DFT results

We ran r²SCAN+rVV10 on La3PtSe2 [Immm] and found that its Se 4p electron count per atom (filled states) is 4.5 and its band center ε_4p − EF of occupied Se states is -3.95 eV.
When Co2RuGaC [P4/mmm] is calculated with DFT (r2SCAN), the Co 3d electron count per atom (filled states) is 7.7, the band center ε_3d − EF of occupied Co states is -2.38 eV, the Ru 4d electron count per atom (filled states) is 7.2, the band center ε_4d − EF of occupied Ru states is -3.22 eV, the Ga 4s electron count per atom (filled states) is 1.2 and the band center ε_4s − EF of occupied Ga states is -7.91 eV.
We ran DFT (r2SCAN) on orthorhombic strontium niobium oxide (SrNb5O13) [Pbcm] and found that its Nb 4d electron count per atom (filled states) is 2.5, its band center ε_4d − EF of occupied Nb states is -6.81 eV, its O 2p electron count per atom (filled states) is 4.9 and its band center ε_2p − EF of occupied O states is -5.66 eV.
When monoclinic C16H16BrNO5 [P2_1] is calculated with r²SCAN+rVV10, the C 2p electron count per atom (filled states) is 2.6, the occupied C 2p band center relative to the valence band maximum is -5.32 eV, the H 1s electron count per atom (filled states) is 0.6, the occupied H 1s band center relative to the valence band maximum is -5.86 eV, the O 2p electron count per atom (filled states) is 4.4 and the occupied O 2p band center relative to the valence band maximum is -4.71 eV.
When cubic La3SbI3 [I4_132] is calculated with r²SCAN+rVV10, the Sb 5p electron count per atom (filled states) is 3.5, the band center ε_5p − EF of occupied Sb states is -2.86 eV, the I 5p electron count per atom (filled states) is 5.2 and the band center ε_5p − EF of occupied I states is -5.02 eV.
When La2AgO [Cmcm] is calculated with DFT (r2SCAN), the La 5d electron count per atom (filled states) is 1.9, the band center ε_5d − EF of occupied La states is -2.07 eV, the La 4f electron count per atom (filled states) is 0.2, the band center ε_4f − EF of occupied La states is -2.21 eV, the Ag 4d electron count per atom (filled states) is 9.7 and the band center ε_4d − EF of occupied Ag states is -5.10 eV.
When triclinic cesium silver gold bromide (CsAg2AuBr8) [P-1] is calculated with r²SCAN+rVV10, the Cs 5p electron count per atom (filled states) is 6.0, the occupied Cs 5p band center relative to the valence band maximum is -7.40 eV, the Ag 4d electron count per atom (filled states) is 9.9, the occupied Ag 4d band center relative to the valence band maximum is -2.41 eV, the Au 5d electron count per atom (filled states) is 9.2 and the occupied Au 5d band center relative to the valence band maximum is -4.49 eV.
When tetragonal hafnium tantalum copper germanide (HfTaCu2Ge4) [P4mm] is calculated with DFT (r2SCAN), the Hf 5d electron count per atom (filled states) is 3.3, the band center ε_5d − EF of occupied Hf states is -2.85 eV, the Ta 5d electron count per atom (filled states) is 4.2, the band center ε_5d − EF of occupied Ta states is -2.91 eV, the Cu 3d electron count per atom (filled states) is 9.7 and the band center ε_3d − EF of occupied Cu states is -3.67 eV.
We ran r²SCAN+U on tetragonal strontium titanium vanadium oxide (Sr3TiVO7) [I4mm] and found that its Ti 3d electron count per atom (filled states) is 1.9, its occupied Ti 3d band center relative to the valence band maximum is -5.02 eV, its V 3d electron count per atom (filled states) is 2.9, its occupied V 3d band center relative to the valence band maximum is -4.10 eV, its O 2p electron count per atom (filled states) is 5.1 and its occupied O 2p band center relative to the valence band maximum is -3.84 eV.
We ran DFT (r2SCAN) on tetragonal neodymium magnesium germanide (Nd2MgGe2) [P4/mbm] and found that its Nd 5d electron count per atom (filled states) is 2.3, its band center ε_5d − EF of occupied Nd states is -1.87 eV, its Ge 4s electron count per atom (filled states) is 1.4, its band center ε_4s − EF of occupied Ge states is -8.40 eV, its Ge 4p electron count per atom (filled states) is 3.1 and its band center ε_4p − EF of occupied Ge states is -2.28 eV.
We ran r²SCAN+U on orthorhombic magnesium nickel tin oxide (MgNiSnO4) [Imma] and found that its Ni 3d electron count per atom (filled states) is 8.2, its occupied Ni 3d band center relative to the valence band maximum is -2.65 eV, its Sn 5s electron count per atom (filled states) is 0.6, its occupied Sn 5s band center relative to the valence band maximum is -7.12 eV, its Sn 5p electron count per atom (filled states) is 0.9 and its occupied Sn 5p band center relative to the valence band maximum is -4.83 eV.
When Pt6Zn3Ga [P21/m] is calculated with DFT (r2SCAN), the Ga 4p electron count per atom (filled states) is 2.2 and the band center ε_4p − EF of occupied Ga states is -4.83 eV.
When orthorhombic intermetallic La2InSn5 [Pbam] is calculated with DFT (r2SCAN), the In 5p electron count per atom (filled states) is 1.7, the band center ε_5p − EF of occupied In states is -3.20 eV, the Sn 5s electron count per atom (filled states) is 1.5, the band center ε_5s − EF of occupied Sn states is -7.09 eV, the Sn 5p electron count per atom (filled states) is 2.4 and the band center ε_5p − EF of occupied Sn states is -2.72 eV.
When orthorhombic scandium hafnium silicide (Sc5Hf5Si6) [Amm2] is calculated with DFT (r2SCAN), the Sc 3d electron count per atom (filled states) is 1.8, the band center ε_3d − EF of occupied Sc states is -1.45 eV, the Hf 5d electron count per atom (filled states) is 3.2, the band center ε_5d − EF of occupied Hf states is -2.15 eV, the Si 3p electron count per atom (filled states) is 3.2 and the band center ε_3p − EF of occupied Si states is -2.70 eV.
When Ba4Ru3O10 [Cmce] is calculated with DFT (r2SCAN), the Ba 5p electron count per atom (filled states) is 5.9, the occupied Ba 5p band center relative to the valence band maximum is -12.31 eV, the Ru 4d electron count per atom (filled states) is 5.9, the occupied Ru 4d band center relative to the valence band maximum is -3.82 eV, the O 2p electron count per atom (filled states) is 5.0 and the occupied O 2p band center relative to the valence band maximum is -3.85 eV.
When monoclinic B2TeO5 [C2/c] is calculated with r²SCAN+rVV10, the O 2p electron count per atom (filled states) is 4.9 and the occupied O 2p band center relative to the valence band maximum is -3.10 eV.
We ran r²SCAN+rVV10 on C12H8ClNO5S [P-1] and found that its C 2p electron count per atom (filled states) is 2.8, its occupied C 2p band center relative to the valence band maximum is -4.62 eV, its H 1s electron count per atom (filled states) is 0.7, its occupied H 1s band center relative to the valence band maximum is -5.57 eV, its O 2p electron count per atom (filled states) is 4.5 and its occupied O 2p band center relative to the valence band maximum is -3.83 eV.
We ran DFT (r2SCAN) on Sr2Zn4GaSn3 [P-4m2] and found that its Sn 5s electron count per atom (filled states) is 1.7, its band center ε_5s − EF of occupied Sn states is -7.67 eV, its Sn 5p electron count per atom (filled states) is 3.9 and its band center ε_5p − EF of occupied Sn states is -2.68 eV.
When C6H24Cl6N3Sb [P-1] is calculated with r²SCAN+rVV10, the Sb 5p electron count per atom (filled states) is 1.7, the occupied Sb 5p band center relative to the valence band maximum is -3.38 eV, the C 2p electron count per atom (filled states) is 3.1, the occupied C 2p band center relative to the valence band maximum is -4.72 eV, the Cl 3p electron count per atom (filled states) is 5.6 and the occupied Cl 3p band center relative to the valence band maximum is -1.62 eV.
We ran DFT (r2SCAN) on tetragonal intermetallic LaRhAu2 [I4/mmm] and found that its Au 5d electron count per atom (filled states) is 9.6 and its band center ε_5d − EF of occupied Au states is -4.40 eV.
We ran r²SCAN+rVV10 on BaUHfS6 [P-31c] and found that its S 3p electron count per atom (filled states) is 4.6 and its occupied S 3p band center relative to the valence band maximum is -1.70 eV.
We ran r²SCAN+U on orthorhombic Ni2O(PO4) [Pnma] and found that its Ni 3d electron count per atom (filled states) is 8.1, its band center ε_3d − EF of occupied Ni states is -3.29 eV, its P 3p electron count per atom (filled states) is 1.0, its band center ε_3p − EF of occupied P states is -5.97 eV, its O 2p electron count per atom (filled states) is 5.1 and its band center ε_2p − EF of occupied O states is -3.76 eV.
When trigonal cesium chromium chloride (CsCr2Cl6) [P-31m] is calculated with r²SCAN+U+rVV10, the Cs 5p electron count per atom (filled states) is 6.0, the occupied Cs 5p band center relative to the valence band maximum is -8.68 eV, the Cr 3d electron count per atom (filled states) is 4.5, the occupied Cr 3d band center relative to the valence band maximum is -3.44 eV, the Cl 3p electron count per atom (filled states) is 5.5 and the occupied Cl 3p band center relative to the valence band maximum is -4.24 eV.
When monoclinic intermetallic InSn3 [P2_1/m] is calculated with DFT (r2SCAN), the Sn 5p electron count per atom (filled states) is 2.4 and the band center ε_5p − EF of occupied Sn states is -3.19 eV.